Calculated properties

We ran HSE on Lu on Hf's site next to Sc on Hf's site in monoclinic HfO2 [P21/c] (charge -1, spin 1/2, about C1 symmetry, nucleus: O with 2 Hf at 2.00 to 2.09 Å and 1 Lu at 2.14 Å, 2.88 Å from the atom with the most spin) (remark: this charge is never the stable one) and found that its smallest-magnitude principal value of the ¹⁷O hyperfine tensor is -0.34 MHz, its ¹⁷O principal hyperfine coupling constant (middle by magnitude) is -0.46 MHz, its ¹⁷O principal hyperfine coupling constant (largest in magnitude) is -11.4 MHz and its A$_{iso}$^core(¹⁷O) is 2.88 MHz.
We ran HSE on the Nb$_\text{Zr}$-Sc$_\text{Zr}$ complex in monoclinic ZrO$_{2}$ [P2$_{1}$/c] (charge +1, spin 1/2, about C1 symmetry, nucleus: O with 2 Zr at 2.18 to 2.26 Å and 1 Sc at 2.20 Å, with the most spin) (remark: a lower, rearranged state exists) and found that its smallest-magnitude principal value of the ¹⁷O hyperfine tensor is 78.2 MHz, its ¹⁷O principal hyperfine coupling constant (middle by magnitude) is 78.9 MHz, its ¹⁷O principal hyperfine coupling constant (largest in magnitude) is -290 MHz and its A$_{iso}$^core(¹⁷O) is 105 MHz.
We ran HSE on Ta on Al's site in alpha-Al2O3 [R-3c] (charge -1, spin 3/2, about C3 symmetry, nucleus: O with 4 Al at 1.85 to 2.00 Å, 3.23 Å from the atom with the most spin, mean of 3 alike) and found that its smallest-magnitude principal value of the ¹⁷O hyperfine tensor is -1.34 MHz, its ¹⁷O principal hyperfine coupling constant (middle by magnitude) is -1.44 MHz, its ¹⁷O principal hyperfine coupling constant (largest in magnitude) is -2.93 MHz and its A$_{iso}$^core(¹⁷O) is 0.19 MHz.
When the Li$_\text{Ga}$-S$_\text{O}$ complex in beta-Ga$_{2}$O$_{3}$ [C2/m] (charge -1, spin 1/2, on the Ga site with 4 O at a mean 1.84 Å and the O site with 3 Ga at a mean 1.91 Å, about Cs symmetry, nucleus: O with 4 Ga at 1.87 to 2.09 Å, 3.03 Å from the atom with the most spin, mean of 2 alike) is calculated with HSE (remark: this charge is never the stable one), the smallest-magnitude principal value of the ¹⁷O hyperfine tensor is -2.55 MHz, the ¹⁷O principal hyperfine coupling constant (middle by magnitude) is -2.82 MHz, the ¹⁷O principal hyperfine coupling constant (largest in magnitude) is -14.4 MHz and the A$_{iso}$^core(¹⁷O) is 2.95 MHz.